First-principles data

- LaTcO2N (Pnma, no. 62), (010) slab: DFT (r2SCAN) specific surface energy 1.32 J m-2
- ZrNb2Fe4Ni (R3m, no. 160), (0001) slab: DFT (r2SCAN) specific surface energy 2.55 J m-2
- Mg3ZnO4 (Pm-3m, no. 221), (110) slab: DFT (r2SCAN) specific surface energy 1.61 J m-2
- LiLa3HfTiO9 (P3c1, no. 158), (10-14) slab: DFT (r2SCAN) specific surface energy 1.15 J m-2
- ThMnSiN (P4/nmm, no. 129), (001) slab: DFT (r2SCAN) specific surface energy 1.25 J m-2
- CdFe2SnO6 (Pbcm, no. 57), (001) slab: r2SCAN+U (remark: may be polar) specific surface energy 1.38 J m-2
- Cr2UO6 (P-31m, no. 162), (11-20) slab: DFT (r2SCAN) specific surface energy 1.50 J m-2
- TaSiN2H (P3m1, no. 156), (01-12) slab: r2SCAN+rVV10 specific surface energy 2.18 J m-2
- Be4Ga2Ge3SiN10 (C2), (130) surface: DFT (r2SCAN) specific surface energy 2.93 J m-2
- wurtzite AgBr (P63mc), (10-12) surface: DFT (r2SCAN) specific surface energy 0.15 J m-2
- Tl2BaTe2O8 (R-3m, no. 166), (01-18) slab: DFT (r2SCAN) specific surface energy 0.25 J m-2
- TiMnSn4 (P6222), (10-11) surface: DFT (r2SCAN) specific surface energy 0.81 J m-2